Calculated properties

Calculations on Fe2Mo (P63/mmc) with PBEsol+SOC (remark: doubtful) yield a magnetization M of 0.39 μB/atom. With DFT-r2SCAN, we obtain for the (11-20) facet of Eu2H3Br (P-3m1, #164) (7.9 Å thick film) a magnetization M of 2.33 μB/atom. With DFT-PBEsol, we obtain for the (010) surface of M-type GdTaO4 (C2/c) (5.5 Å film) a magnetization M of 1.17 μB/atom. With rVV10, we obtain for an isolated sheet of VPt4S3Se7 (Cm, #8) (number of layers: 2) a magnetization M of 0.07 μB/atom. Calculations on the (100) facet of calcium manganese rhodium phosphide (CaMnRhP2) (I-4m2, #119) (7.9 Å thick film) with DFT-HSE06 yield a magnetization M of 0.84 μB/atom. Calculations on intermetallic Ni2AuZn (P4/mmm, #123) with DFT-HSE06 (remark: doubtful: the cell isn't fully relaxed) yield a magnetization M of 0.25 μB/atom. With DFT-HSE06, we obtain for intermetallic NiPt (P2/m, #10) a magnetization M of 0.68 μB/atom. Measurements on NiPt (disordered, Fm-3m) find a saturation moment per atom of 0.25 μB (disordered, vibrating sample magnetometer). With HISS, we obtain for the (010) facet of hafnium titanium vanadium oxide (HfTi2VO8) (Immm, #71) (9.8 Å thick film) a magnetization M of 0.08 μB/atom. Calculations on the (010) facet of intermetallic RuIr2Co (Cm, #8) (5.4 Å thick film) with DFT-PBEsol (remark: doubtful) yield a magnetization M of 0.58 μB/atom. Calculations on the (110) surface of TiCoNiGa (F-43m) (8.2 Å film) with AM05 yield a magnetization M of 0.00 μB/atom. With rev-vdW-DF2+U, we obtain for the (010) facet of tungsten vanadium oxide (WVO4) (Pmn21, #31) (9.4 Å thick film) a magnetization M of 0.28 μB/atom. With DFT-PBEsol, we obtain for intermetallic CoPt2Ni (P4/mmm, #123) a magnetization M of 0.80 μB/atom.